First-principles data

1. ordered Cd0.8Zn0.2S0.8Te0.2 (Imm2): Stillinger-Weber (force field) G_Hill 30.24 GPa, VRH-averaged elastic modulus E 78.16 GPa, Poisson's ratio from the Hill-averaged bulk and shear moduli 0.292, longitudinal sound speed in the polycrystalline material 4.513 km s⁻¹, polycrystalline shear wave velocity 2.444 km s⁻¹, elastic Debye temperature θ_D 276.6 K
2. orthorhombic SrCuO2, Mn at the Cu position, substitution level 1/8: HSE03 (remark: doubtful) total magnetic moment per cell 8 μB
3. Ta2Nb2TiC5 (R3m), Zr at the Nb position (site 2 of 2), substitution level 1/8: SG4 mean density of states in a window of roughly ±0.4 eV centred on E_F 0.324 states/eV per atom
4. platinum dioxide (001) (Pa-3), 4.9 Å thick: PBEsol surface energy γ 1.26 J/m2